{"formula": "interstitial N in a stack of amorphous Al2O3 between Mo(110) electrodes with 6.2 more O per nm²", "case": "1.3 Å from the electrode's outer plane at interface 1, 8.9×10¹³ per cm²", "xc": "DFT (r2SCAN)", "remark": "one site in one model; the defect moves or rebonds away from this site; not checked against measurements", "formation energy at the electrode's Fermi level (against N2 molecules) [eV]": -2.36}